Calculations on BeSiP2 (Pca21) with HISS yield a computed band gap by HISS of 2.32 eV and a computed excess of the least direct gap over the band gap by HISS of 0.12 eV. Calculations on Zr$_{2}$CO (R-3m, #166) with r2SCAN yield an energy of formation of -1.97 eV/atom. Calculations on PbAl$_{2}$S$_{4}$ (Cccm, #66) with an optimally tuned hybrid (PBE-based, with a spin-orbit correction) yield a computed excess of the least direct gap over the band gap, by the optimally tuned hybrid of 0.02 eV. With r2SCAN, we obtain for Ta$_{2}$Os$_{3}$IrZn$_{2}$ (P-4m2, #115) a density of 17.60 g/cm³, an energy above competing phases of 22 meV/atom, a cohesive energy of 6.58 eV/atom and a states at Fermi level of 0.48 per eV per atom. With HSE06, we obtain for ZrSnN$_{2}$ (R-3m, #166) (remark: without LO-TO splitting) a top optical phonon of 559 cm-1. With r²SCAN+D4, we obtain for 2H-NbSe$_{2}$ (without spin polarization) a density of 6.23 g/cm³ and a states at Fermi level of 0.926 per eV per atom. In experiments on NbSe2 (2H, P63/mmc), the density is 6.3 g/cm³. Calculations on the (0001) face of Ba$_{2}$Ge$_{3}$O$_{8}$ (P-3, #147) with r2SCAN yield a surface energy of 0.46 J/m2. Calculations on CaLa2Si2S2 (R-3m) with r2SCAN yield a density of 4.45 g/cm³, an energy above competing phases of -8 meV/atom, a cohesive energy of 5.32 eV/atom and a states at Fermi level of 0.23 per eV per atom. Calculations on Sr$_{4}$As$_{2}$O (I4/mmm, #139) with r²SCAN+rVV10 yield a bulk modulus of 53 GPa. With r2SCAN, we obtain for La2Ag2NiO4 (P4/mmm) an energy of formation of -1.99 eV/atom. With r2SCAN, we obtain for the (011) surface of orthorhombic PtSi (Pnma) a work function of 4.97 eV. In the lab, PtSi (Pnma) shows a work function of 5.4 eV (approximate mid-value of reported values). Calculations on Li$_{3}$NbO$_{4}$ (Pmn2$_{1}$, #31) with r2SCAN yield a net moment of 0.00 μB/atom.